Calculated properties

crystal, system, method, remark, result
the reaction CH3CH2CHC* → CH2CH2CHC* + H* on Rh(211), -, RPBE//rev-vdW-DF2, -, "forward barrier E_a,fwd, referenced to the adsorbed reactant 0.75 eV"
the reaction AlBrCl* → AlCl* + Br* on Al-terminated Al3Ta(110), -, rev-vdW-DF2, this method missed its lab check, "forward barrier E_a,fwd, referenced to the adsorbed reactant 0.60 eV"
*Al(CH₃)Cl → *AlCl + *CH₃ on the Al-terminated (110) facet of Al₃Ti, -, rev-vdW-DF2, this method missed its lab check; the top lies below the separated reactants or products, "forward barrier E_a,fwd, referenced to the adsorbed reactant 0.44 eV"
*SiF₂ → *SiF + *F on Mo(110) predosed with oxygen to 10.7 atoms nm⁻², 1.12 nm² cell, rev-vdW-DF2, "this method missed its lab check on clean surfaces' barriers; the layer rearranges into a higher form than its reference, and a lower one may exist; the layer has a lower arrangement that the search missed", "forward barrier E_a,fwd, referenced to the adsorbed reactant 0.76 eV"
elementary step Co(C₂H₄)* + * → Co* + C₂H₄* on Co(0001), -, r2SCAN+rVV10//rev-vdW-DF2, the same calculation in rev-vdW-DF2 missed its lab check; the saddle has no imaginary mode on a rigid slab, "forward barrier E_a,fwd, referenced to the adsorbed reactant 0.30 eV"
surface decomposition of SiCl₃I* to SiCl₂I* + Cl* on the Si termination of CoSi₂(111), -, rev-vdW-DF2, this method missed its lab check, "forward barrier E_a,fwd, referenced to the adsorbed reactant 1.09 eV; E_a,app (from the gas-phase reactant) 0.61 eV"
SiBrCH₃* dissociation into SiCH₃* and Br* on the Si-terminated C49-TiSi₂(021) surface (a < c < b), -, optB88-vdW//rev-vdW-DF2, the same calculation in rev-vdW-DF2 missed its lab check; the saddle is mainly another motion than the bond's breaking, "forward barrier E_a,fwd, referenced to the adsorbed reactant 0.30 eV"
"cleavage of chlorine from surface-bound SiBr₂Cl, with SiBr₂ and Cl both staying adsorbed, on tetragonal MoSi₂(112) terminated by silicon", -, r2SCAN+rVV10//rev-vdW-DF2, the same calculation in rev-vdW-DF2 missed its lab check; the saddle has no imaginary mode on a rigid slab, "forward barrier E_a,fwd, referenced to the adsorbed reactant 0.28 eV"